a regular Si-O bond near the interface of amorphous SiO2 on amorphous InGaZnO4 (model 2), 0.8 Å into the amorphous SiO2 from interface 2, total charge 0, reaction: Si-O + H2 → Si-H + H-O by HISS (remark: one path at one site in one model; an end point may not be fully relaxed; the path dips below its start; not checked against measurements) -> energy of the initial state relative to the neutral site alone and H2 in the gas 0.24 eV